Calculated properties

Calculations on an O atom (bonded to 4 Zn; 3.37 Å from the defect) at an O vacancy holding one H (charge +1; as H on metal; the missing O was bonded to 1 Ga and 3 Zn; nearest metals Zn at 1.9 Å, Zn at 1.9 Å, Ga at 2.0 Å, Zn at 2.4 Å and Zn at 3.7 Å) in amorphous Ga-Zn oxide (Ga:Zn = 1:1) with DFT-r2SCAN (remark: not checked against measurements; a learned potential made the glass; without the cell's charged background, about 0.2 eV higher per unit of positive charge; with the core hole its sign may differ) yield a ΔEB(O 1s, initial state) with respect to the pristine-film O average of 0.46 eV and an initial-state oxygen 1s core-electron binding energy minus that of the same atom without the defect of 0.02 eV. Calculations on Sn on Hf's site next to interstitial Li in monoclinic HfO2 [P21/c] (charge +1, atom: Sn with 7 O at 2.05 to 2.53 Å and 1 Li at 2.41 Å, part of the defect) with r²SCAN ΔSCF (remark: such values missed their lab check, which had only other elements) yield a Sn 3d BE shift referenced to the tin-on-hafnium defect with charge 0 of 0.24 eV, an initial-state component of the Sn 3d XPS chemical shift, referenced to tin substituting for hafnium in the 0 charge state of 0.25 eV and a core-hole screening contribution to the Sn 3d binding-energy shift with respect to substitutional Sn_Hf with charge 0 of -0.01 eV. Calculations on nickel at a coherent Σ3 (111)[1-10] twin boundary in face-centered cubic rhodium (substitutional at Rh site, 1.33 solute atoms/nm²) with DFT-r2SCAN yield a minimum Ni-Rh distance of 2.66 Å, a QTAIM (Bader) atomic charge of the Ni solute of 0.28 e and a grain boundary expansion relative to the clean boundary, measured along the boundary normal of -0.02 Å. With LAK on r²SCAN geometries, we obtain for F-43m ZnSe containing 3.4×10²⁰ cm⁻³ of N_Se defects (1.56% of Se sites) (neutral dopants arranged periodically, fixed undoped r2SCAN cell, without spin-orbit interaction) (remark: the same calculation in HSE06 missed its lab check) a shift of the absorption edge to higher energy of 0.082 eV, an optical effective mass of the valence-band holes of 0.734 mₑ and an ωp (unscreened) of 0.803 eV. With DFT-r2SCAN, we obtain for an O atom (bonded to 2 In and 1 Ga; 2.43 Å from the defect) at an O vacancy holding two H (charge 0; as two H on metals; the missing O was bonded to 3 In and 1 Ga; nearest metals In at 2.1 Å, Ga at 2.2 Å, In at 2.4 Å, In at 2.4 Å and Ga at 3.7 Å) in a-In–Ga–Zn–O with cation ratio In:Ga:Zn = 3:2:1 (remark: not checked against measurements; a learned potential made the glass; with the core hole its sign may differ) a ΔEB(O 1s, initial state) with respect to the pristine-film O average of -0.47 eV and an initial-state oxygen 1s core-electron binding energy minus that of the same atom without the defect of -0.16 eV. Calculations on an ordered monolayer of the phosphonic acid C8H19O3P (R-PO(OH)2 → RPO3H* + ½ H2, R = octyl) on clean tantalum (110) surface (Γ = 5.21 molecules nm⁻², 2/cell) with rev-vdW-DF2 yield an average number of bonds to the surface of 3 per molecule. With DFT-PBEsol, we obtain for non-polar orthorhombic (Pbcn) Hf0.75Zr0.25O2 with Sc on 6.25% of the cation sites and compensating vacancies on 1.56% of the O sites (stress-free, one quasi-random Hf23Zr7Sc2O63 cell) (remark: not checked against measurements) a pseudocubic lattice parameter, shortest axis of 4.941 Å, a pseudocubic lattice parameter bpc, with apc ≤ bpc ≤ cpc of 5.194 Å and a length of the longest pseudocubic cell edge of 5.664 Å. Calculations on Li on Ga's site next to P on N's site in wurtzite GaN [P63mc] (charge +1, spin 1/2, about C1 symmetry, nucleus: Ga with 4 N at 1.93 to 1.99 Å, 3.01 Å from the atom with the most spin) with DD-PBE0 on HSE06 geometries (remark: this charge is never the stable one) yield a nuclear quadrupole coupling constant (NQCC) of gallium-69 of 16.6 MHz and a Voronoi atomic spin population ρ of 0.004 electrons. Calculations on the association complex formed by WBr5 and SiH(CH3)3 in the gas phase before they exchange ligands to yield WHBr4 and SiBr(CH3)3 (spin multiplicity 2) with ωB97X-D3(BJ) yield an entropy relative to the separated reactants at 298 K and 1 bar of -167.7 J/(mol K), a total Hirshfeld charge of the reactant 1 fragment of -0.14 e and a total spin population on the atoms of the first reactant of 1.00. Calculations on initially bare rutile GeO2(110), after replacing 0.9 O per nm² by 2 F each (1.07 nm² cell) with r²SCAN+rVV10 (remark: from a provisional projection; sensitive to the slab's thickness) yield a mean ICOHP of the intact Ge–O back bonds before modification, for surface Ge bonded to 1 F of the added atoms of -5.55 eV and an average Ge-O back-bond ICOHP after surface modification (unbroken bonds, surface Ge with 1 added F) of -5.73 eV. With transition-state theory on HSE06-D3(BJ)//r²SCAN+rVV10, we obtain for the reaction F* + H* → HF(g) (recombinative desorption) at the two atoms of one dimer (Si-F and Ge-H) on otherwise chlorine-covered, 2×1-reconstructed (001) surface of silicon (2.36 nm² surface cell) (remark: r2SCAN+rVV10 missed its lab check on barriers; the products lie above the transition state) a log₁₀ k at 400 °C (barrier crossing, k in s⁻¹) of -4.8, a log₁₀ k at 600 °C (barrier crossing, k in s⁻¹) of -0.7, a log₁₀ k at 800 °C (barrier crossing, k in s⁻¹) of 2.0 and a log₁₀ k at 1000 °C (barrier crossing, k in s⁻¹) of 3.7. With DFT-PBEsol, we obtain for Be-Zr co-doped wurtzite AlN with 12.5% Be and 12.5% Zr on the cation sites (σ = 0, Al36Be6Zr6N48 SQS (one configuration), homogeneous P reversal, wurtzite → h-BN-like → inverted wurtzite) (remark: not checked against measurements) a ΔEsw (switching barrier) of 139.0 meV per formula unit, an E_reversed − E_initial (dopants fixed in place) of -2.5 meV per formula unit and a c-axis spontaneous polarization, half the polarization change on switching of 119.8 μC/cm2. With RPBE//rev-vdW-DF2, we obtain for the fragmentation of adsorbed CHCHCHCHCH into CHCHCH and C2H2 adspecies on Al-terminated NiAl(100) (remark: not checked against measurements) a ΔE of reaction with adsorbates at infinite separation of -0.80 eV. With LAK on r²SCAN geometries, we obtain for an H atom (neighbours In at 1.91 Å (which has 4 O), In at 2.04 Å (5 O); nearest O at 2.72 and 2.77 Å) at an O vacancy holding one H (charge +1; as H on metal; the missing O was bonded to 4 In; nearest metals In at 2.1 Å, In at 2.2 Å, In at 2.6 Å, In at 2.6 Å and In at 3.7 Å) in a-In–Ga–Zn–O with cation ratio In:Ga:Zn = 3:1:1 (remark: such values missed their lab check, which had only other elements; a learned potential made the glass) a ²H quadrupolar coupling constant (C_Q) of 0.048 MHz and a η (EFG) of 0.24. With a mean-field microkinetic model on RPBE//rev-vdW-DF2 (worse than guessing on published processes), we obtain for thermal atomic layer deposition of ScSi on the Sc/Si-terminated ScSi(010) surface (axes c < a < b) using ScCl3, followed by SiHCl3 and then H2 (doses: 10 Pa for 2 s then 100 Pa for 10 s then 100 Pa for 10 s, with 5 s purges) (remark: this model missed its lab check; the model has no silicide that is richer in Si; some by-products' volatility is assumed; saturation is unsure, as dense layers rebuild the surface; no growth of ScSi; that may be false, as this functional puts deposition too far uphill) a net Sc gain per ALD cycle at a substrate temperature of 100 °C of 0.00 atoms/nm², a net Sc gain per ALD cycle at a substrate temperature of 200 °C of 0.00 atoms/nm², a net Sc gain per ALD cycle at a substrate temperature of 300 °C of 0.00 atoms/nm² and a net Sc gain per ALD cycle at a substrate temperature of 400 °C of 0.00 atoms/nm². With DFT-r2SCAN, we obtain for an O atom (bonded to 1 In and 2 Ga at 1.86 to 2.01 Å) in a-In-Ga-O (cation ratio In:Ga = 2:1) (defect-free quenched configuration #6) (remark: such values missed their lab check; a learned potential made the glass) a ¹⁷O C_Q of 4.51 MHz and a η (EFG) of 0.02. Calculations on the Ge_Zn defect in zinc telluride [F-43m, no. 216] (neutral charge state) with PBEsol (partly with r²SCAN force constants) + T-matrix (remark: not checked against measurements; from a small supercell, whose images affect the defect strongly) yield a lowest resonance frequency in phonon scattering from the phase shifts, including broad resonances of 0.92 THz. With PBEsol ΔSCF on r²SCAN+rVV10 geometries, we obtain for a surface O atom (bonded to 2 Zr, and to Al of the adsorbate; 0.6 Å below the adsorbate-free surface's top heavy atom) beside the adsorbed product of the step O-H* + AlCl3 → O-AlCl2* + HCl on hydroxylated m-ZrO2(001) at a bridging OH coverage of 7.5 nm⁻² (θ = 0.93 nm⁻²) (remark: its lab check passed, but had no case like this; the product may have lower forms) an O 1s binding energy (referenced to the vacuum level of the adsorbate-free surface, calibrated to one measured line) of 535.16 eV and an oxygen 1s core-electron binding energy shift (ΔCEBE) from the same level in the substrate of 0.02 eV. With r²SCAN with half a core hole, we obtain for an O atom (neighbours In at 2.05 Å (which has 6 O), In at 2.10 Å (5 O), In at 2.10 Å (5 O); 2.07 Å from the defect) at an O vacancy (charge +2; the missing O was bonded to 3 In; nearest metals In at 1.8 Å, In at 2.4 Å, In at 2.5 Å, In at 3.2 Å and In at 3.3 Å) in a-In–Ga–Zn–O with cation ratio In:Ga:Zn = 10:1:1 (broadening width 1 eV, energies corrected to reproduce the experimental peak in ZnO) (remark: not checked against measurements; a learned potential made the glass) an O K-edge absorption cross section at the 1st of 5 peaks of 1.00 Mb, a maximum cross-section σ_max of O K-edge absorption peak 2 of 5 of 1.01 Mb, a maximum cross-section of the 3rd of 5 peaks in the O K-edge absorption spectrum of 0.67 Mb, an O K-edge absorption cross section at the 4th of 5 peaks of 0.66 Mb and an O K-edge absorption cross section at the 5th of 5 peaks of 0.61 Mb. Calculations on an O atom (bonded to 3 Zn; 3.86 Å from the defect) at interstitial H (charge +1; as a hydroxyl; nearest metals Zn at 2.5 Å, Zn at 2.5 Å, Zn at 2.6 Å, Ga at 3.1 Å and In at 3.6 Å) in a-In–Ga–Zn–O with cation ratio In:Ga:Zn = 1:3:6 with HSE06 on r²SCAN geometries (remark: such values missed their lab check; a learned potential made the glass; includes a lasting rearrangement of the glass) yield a ¹⁷O C_Q of 4.23 MHz. With rev-vdW-DF2, we obtain for an ordered monolayer of the alkyne C20H38 (R-C≡CH → RCC* + ½ H2, R = octadecyl) on bare Ir(111) (5.24 molecules per nm², 1 per cell) (remark: this kind of calculation missed its lab check) a monolayer thickness (top atom of the uncoated surface to top atom of the molecules, excluding H) of 25.0 Å. With PBEsol on rescaled r²SCAN geometries, we obtain for a freestanding 0.21-nm-thick (100)-oriented thin film of dimolybdenum nitride [I4_1/amd, no. 141] (1 monolayer) a highest atom-resolved magnetic moment of 1.52 Bohr magnetons, a lowest signed atom-resolved magnetic moment (positive along the largest moment) of -1.52 Bohr magnetons and a sum of local magnetic moments per 6-atom cell of 0.00 Bohr magnetons. With PBEsol on r²SCAN geometries, we obtain for Sb impurity in hafnium nitride [Fm-3m, no. 225] (element-rich limits at μi = μi(pure element) or where a vacancy formation energy reaches zero, other compounds neglected) (remark: the same calculation in r2SCAN missed its lab check) an equilibrium activation energy for diffusion by the Hf vacancy mechanism, relative to its most stable site (Hf-rich limit) of 6.48 eV, an equilibrium Ea for N-vacancy-assisted diffusion from the ground-state site, Hf-rich of 2.96 eV, an equilibrium Ea for Hf-vacancy-assisted diffusion from the ground-state site, N-rich of 4.55 eV and an equilibrium activation energy for diffusion by the N vacancy mechanism, relative to its most stable site (N-rich limit) of 8.62 eV. Calculations on an ordered monolayer of the phosphonic acid C2H7O3P (R-PO(OH)2 → RPO3H* + ½ H2, R = ethyl) on clean copper (100) surface (Γ = 4.51 molecules nm⁻², 2/cell) with optB88-vdW on rev-vdW-DF2 geometries (remark: this kind of calculation missed its lab check; such changes were mostly too negative; noisy by about 0.05 eV) yield a work function change upon coating of -0.93 eV. With r²SCAN+rVV10, we obtain for a bilayer of GaSe-type Ga2SSe (Se-Ga-Ga-S from the bottom) on HfS2 in AbC AbbA stacking (bottom-up stacking notation, uppercase anions, strained into a commensurate 1×1 cell) (remark: not checked against measurements) an interlayer distance between facing atomic planes of 3.163 Å, an electrostatic potential of the top vacuum region relative to the bottom one of -170.7 mV, an interlayer shear mode (SM) frequency for rigid layers of 14.9 cm^-1, a rigid-layer compressional mode frequency of 28.6 cm^-1 and a net electron gain of the top layer from the bottom layer of -1.09 ×10¹² cm⁻². Calculations on the hydroxylated (111) face of MgO with bromine in place of 9.8 of the original 13.1 bridge-bonded OH groups per square nanometer (surface unit cell of 0.92 nm²) with HSE06//r²SCAN+rVV10 (remark: a rebuilt layer, which a real surface needn't reach) yield a valence band edge of the top half of the slab, referenced to the vacuum level of -7.75 eV and a local LUMO energy in the slab's upper half (vacuum level as zero) of -3.05 eV. Calculations on gaseous BCl(OH2) (name: aquachloroboron) with binary-encounter-Bethe (BEB) theory on G0W0 levels//ωB97X-D3(BJ) (remark: not checked against measurements) yield a total electron-impact ionization cross section at 100 eV of 7.45 Å², a total electron-impact ionization cross section at 200 eV of 5.95 Å², a total electron-impact ionization cross section at 500 eV of 3.51 Å² and a total electron-impact ionization cross section at 1000 eV of 2.14 Å². Calculations on a Ga atom (with a share of the trapped electrons; neighbours O at 1.90, 1.93 and 1.95 Å; nearest metal Ga at 2.41 Å; 3.92 Å from the defect) at interstitial H (charge -1; as a hydroxyl; nearest metals Zn at 2.5 Å, Ga at 2.5 Å, Ga at 2.6 Å, Ga at 2.6 Å and Ga at 2.8 Å) in a-Ga-Zn-O (cation ratio Ga:Zn = 5:1) with DFT-r2SCAN (remark: such values missed their lab check; a learned potential made the glass; metals trap two of the electrons) yield a nuclear quadrupole coupling constant C_Q of ⁷¹Ga of -28.7 MHz and a η (EFG) of 0.27. Calculations on the aqueous conversion of [Bi(C2H3N3)2(H2O)6]³⁺ (square antiprismatic, singlet, ligand bound by 2 ring N, protonated at ring N ×2) to [Bi(C2H3N3)2(H2O)5]³⁺ (pentagonal bipyramidal, singlet, ligand bound by 2 ring N, protonated at ring N ×2) (balanced by liquid water; ligand, in any protonation state: 1,2,4-triazole) with ωB97M-V/SMD//B3LYP-D4 with no outer waters (remark: not checked against measurements) yield a Gibbs energy change under standard-state conditions at 25 °C of 5.4 kJ mol⁻¹. Calculations on an O atom (neighbours Zn at 2.05 Å (which has 5 O), In at 2.14 Å (5 O), In at 2.17 Å (6 O), In at 2.17 Å (5 O); 3.39 Å from the defect) at an O vacancy (charge +2; the missing O was bonded to 3 In and 1 Zn; nearest metals Zn at 1.3 Å, In at 2.3 Å, In at 2.4 Å, In at 2.9 Å and Zn at 3.2 Å) in a-In-Zn-O (cation ratio In:Zn = 5:1) with HSE06 on r²SCAN geometries (remark: such values missed their lab check; a learned potential made the glass; includes a lasting rearrangement of the glass) yield a ¹⁷O C_Q of 2.81 MHz and a η (EFG) of 0.63. Calculations on hexafluoroacetylacetone (enol) adsorbed on Ge(100)-(2×1), with one OH and one H on each dimer, and every OH on the same side of the row (coverage 0.78 per nm², reacted: C5H3O3F6 (with OH from the surface, on Ge)) with RPBE-D3//r²SCAN+rVV10 (remark: not checked against measurements; other products may be lower) yield a reactive adsorption energy from the gas (negative if exothermic) of -0.39 eV. Calculations on Si–Si oxidation in SiF3–SiH(SiH3)2 (Si cluster model) by CH3COOOH(aq) (3 more waters included explicitly, 1 mol dm⁻³ etchant, oxidation proceeds stepwise) with ωB97M-V/C-PCM//B3LYP-D4 (remark: this method missed its lab check) yield a ΔG of the reactant complex vs. separated reactants (25 °C) of 29.2 kJ mol⁻¹, a ΔG_TS1 referenced to the separate reactants (Si–O bond making and H transfer, T = 25 °C) of 42.2 kJ mol⁻¹, a Gibbs free energy of the intermediate (adduct) relative to the separated reactants at 25 °C of 39.2 kJ mol⁻¹, a ΔG(TS2) vs. separated reactants, 2 Si–O bonds forming, Si–Si breaking, O–O breaking, T = 25 °C of 62.6 kJ mol⁻¹ and a relative free energy of the product complex (PC) at 25 °C, with the sum of the isolated reactants set to zero of -496.3 kJ mol⁻¹.